Computed values

Crystal  Case  Method  Remark  log10(reaction probability per collision from the gas) at 300 °C, site blocking by the layer ignored
reaction N2H4* → 2 NH2* on Ru(10-15) precovered with 0.6 cymene per nm²  1.69 nm² cell, cymene: p-cymene  harmonic transition-state theory on rev-vdW-DF2  this method missed its lab check on clean surfaces' barriers; the search may have missed a lower arrangement of the layer; any barrier to entering the layer is left out  0.0